Computed values

- (100) surface of β-ZrF4 with one ZrF4 unit added, reaction ZrH* + 3 F* → ZrHF3(g) at the added Zr atom (originally bonded to 6 F), periodic surface cell, 1.54 nm² in area: HSE06-D3(BJ)//r2SCAN+rVV10 (remark: not checked against measurements) energy change on desorption of the etch product 1.67 eV
- InF3(01-12) facet, reaction In(CF3COO)* + 2 F* → In vacancy + InF2(CF3COO)(g) at a top In atom (originally bonded to 6 F), periodic surface cell, 1.17 nm² in area: ωB97M-V//r2SCAN+rVV10 (remark: not checked against measurements) energy change on desorption of the etch product 5.06 eV
- SrF2(111) facet, reaction SrI2* → Sr vacancy + SrI2(g) at a top Sr atom (originally bonded to 7 F), periodic surface cell, 1.29 nm² in area: ωB97M-V//r2SCAN+rVV10 (remark: not checked against measurements; a state may be metastable) energy change on desorption of the etch product 6.38 eV
- LaCl3(10-10), reaction La(C2H5)* + 2 Cl* → La vacancy + LaCl2(C2H5)(g) at a top La atom (originally bonded to 8 Cl), 1.96 nm² cell: ωB97M-V//r2SCAN+rVV10 (remark: not checked against measurements) energy change on desorption of the etch product 5.19 eV
- fluorinated (-111) surface of monoclinic ZrO2 with 18.0 F atoms per nm², reaction Zr(CH3)3* + F* → Zr vacancy + ZrF(CH3)3(g) at a top Zr atom (originally bonded to 6 F; already out on the surface, 6.4 Å from its lattice site), reconstructed surface, 1.33 nm² cell: r2SCAN+rVV10 (remark: not checked against measurements; the last uptake includes an O atom's return to its site; the surface has many rebuilt forms, and lower ones may exist; the surface is metastable, as it has a lower form) energy change on desorption of the etch product 2.35 eV
- ScF3(100) at its fivefold site, reaction Sc(NH2)* + 2 F* → Sc vacancy + ScF2(NH2)(g) at a top Sc atom (originally bonded to 5 F), 1.62 nm² cell: RPBE//r2SCAN+rVV10 (remark: not checked against measurements; includes a rearrangement of the surface; the vacancy's form may be peculiar to r2SCAN+rVV10) energy change on desorption of the etch product 4.68 eV
- CuCl2(001) facet, reaction Cu(OH)2* → Cu vacancy + Cu(OH)2(g) at a top Cu atom (originally bonded to 4 Cl), periodic surface cell, 1.67 nm² in area: rev-vdW-DF2//r2SCAN+rVV10 (remark: not checked against measurements; a lower magnetic state may exist; a structure isn't fully relaxed; its electronic state is in doubt) energy change on desorption of the etch product 3.24 eV
- LiF(100) facet, reaction Li(en)* + F* → Li vacancy + LiF(en)(g) (en = ethylenediamine) at a top Li atom (originally bonded to 5 F), periodic surface cell, 1.18 nm² in area: RPBE//r2SCAN+rVV10 (remark: not checked against measurements) energy change on desorption of the etch product 2.14 eV
- amorphous HfF4 (a-HfF4), reaction Hf(Me2amd)3* + F* → Hf vacancy + HfF(Me2amd)3(g) (Me2amd = N,N'-dimethylacetamidinate) at a top Hf atom (originally bonded to 6 F), periodic surface cell, 1.39 nm² in area: HSE06-D3(BJ)//r2SCAN+rVV10 (remark: not checked against measurements; a state may be metastable; one site of one small amorphous model) energy change on desorption of the etch product 2.90 eV
- HfF4(100) carrying one additional HfF4 formula unit, reaction HfH2* + 2 F* → HfH2F2(g) at the added Hf atom (originally bonded to 6 F), periodic surface cell, 1.52 nm² in area: HSE06-D3(BJ)//r2SCAN+rVV10 (remark: not checked against measurements) energy change on desorption of the etch product 1.97 eV
- CuBr(110) facet, reaction Cu(py)* + Br* → Cu vacancy + CuBr(py)(g) (py = pyridine) at a top Cu atom (originally bonded to 3 Br), periodic surface cell, 1.78 nm² in area: r2SCAN+rVV10 (remark: not checked against measurements; the whole slab distorted, so it may not be the real surface) energy change on desorption of the etch product 1.83 eV
- α-AlF3(01-12) with one added AlF3 unit, reaction Al(acnac)* + 2 F* → AlF2(acnac)(g) (acnac = 4-iminopent-2-en-2-olate) at the added Al atom (originally bonded to 5 F), 1.92 nm² cell: ωB97M-V//r2SCAN+rVV10 (remark: not checked against measurements; a state may be metastable) energy change on desorption of the etch product 2.88 eV
- CoCl2(10-14) carrying one additional CoCl2 formula unit, reaction Co(hfac)2* → Co(hfac)2(g) at the added Co atom (originally bonded to 4 Cl), periodic surface cell, 1.49 nm² in area: RPBE//r2SCAN+rVV10 (remark: not checked against measurements; another spin state is close in energy; its electronic state is in doubt) energy change on desorption of the etch product -1.15 eV
- clean bixbyite Y2O3(111), reaction YCl3(CH3CN)* + 3 H* (on O) → Y vacancy holding 3 H + YCl3(CH3CN)(g) at a top Y atom (originally bonded to 5 O), periodic surface cell, 1.94 nm² in area: RPBE//r2SCAN+rVV10 (remark: not checked against measurements; a state may be metastable) energy change on desorption of the etch product 3.79 eV
- δ-ZnCl2(100), reaction Zn(py)2* + 2 Cl* → Zn vacancy + ZnCl2(py)2(g) (py = pyridine) at a top Zn atom (originally bonded to 4 Cl), 1.82 nm² cell: rev-vdW-DF2//r2SCAN+rVV10 (remark: not checked against measurements) energy change on desorption of the etch product 1.90 eV
- chlorinated monoclinic HfO2(-111), with 9.2 Cl per nm², reaction Hf(acnac)2* + 2 Cl* → Hf vacancy + HfCl2(acnac)2(g) (acnac = 4-iminopent-2-en-2-olate) at a top Hf atom (originally bonded to 4 O and 3 Cl), 1.31 nm² cell: ωB97M-V//r2SCAN+rVV10 (remark: not checked against measurements; includes the strain of a crowded layer; may include a rearrangement of the surface) energy change on desorption of the etch product 2.72 eV
- SnF4(001) facet, reaction Sn(CF3COO)4* → Sn vacancy + Sn(CF3COO)4(g) at a top Sn atom (originally bonded to 6 F), periodic surface cell, 1.65 nm² in area: rev-vdW-DF2//r2SCAN+rVV10 (remark: not checked against measurements; a state may be metastable) energy change on desorption of the etch product 2.17 eV
- fluorinated α-Al2O3 (0001) surface with an F coverage of 10.2 nm⁻², reaction Al(N2H4)* + 3 F* → Al vacancy + AlF3(N2H4)(g) at a top Al atom (originally bonded to 3 F and 3 O), reconstructed surface, 1.37 nm² cell: HSE06-D3(BJ)//r2SCAN+rVV10 (remark: not checked against measurements; the surface has many rebuilt forms, and lower ones may exist) energy change on desorption of the etch product 5.43 eV
- CoO (100) surface, no adsorbates, reaction CoCl2(py)2* + 2 H* (on O) → Co vacancy holding 2 H + CoCl2(py)2(g) (py = pyridine) at a top Co atom (originally bonded to 5 O), periodic surface cell, 1.42 nm² in area: r2SCAN+rVV10 (remark: not checked against measurements; a state may be metastable; a structure isn't fully relaxed) energy change on desorption of the etch product 2.55 eV
- β-PbF2 (111) surface, reaction Pb(py)2* + 2 F* → Pb vacancy + PbF2(py)2(g) (py = pyridine) at a top Pb atom (originally bonded to 7 F), periodic surface cell, 1.35 nm² in area: r2SCAN+rVV10 (remark: not checked against measurements; a state may be metastable; crowded by its periodic images; the vacancy's form may be peculiar to r2SCAN+rVV10) energy change on desorption of the etch product 2.63 eV
- GaF3(01-12) carrying one additional GaF3 formula unit, reaction Ga(HCOO)3* → Ga(HCOO)3(g) at the added Ga atom (originally bonded to 6 F), periodic surface cell, 2.01 nm² in area: HSE06-D3(BJ)//r2SCAN+rVV10 (remark: not checked against measurements; a state is an ion pair, not a neutral adsorbed molecule; a state may be metastable) energy change on desorption of the etch product 3.14 eV
- MnCl2(10-14) facet, reaction Mn(N2H4)2* + 2 Cl* → Mn vacancy + MnCl2(N2H4)2(g) at a top Mn atom (originally bonded to 5 Cl), periodic surface cell, 1.58 nm² in area: RPBE//r2SCAN+rVV10 (remark: not checked against measurements) energy change on desorption of the etch product 0.89 eV
- MgF2(110) facet, reaction MgI2* → Mg vacancy + MgI2(g) at a top Mg atom (originally bonded to 5 F), periodic surface cell, 1.58 nm² in area: HSE06-D3(BJ)//r2SCAN+rVV10 (remark: not checked against measurements; a state may be metastable) energy change on desorption of the etch product 3.94 eV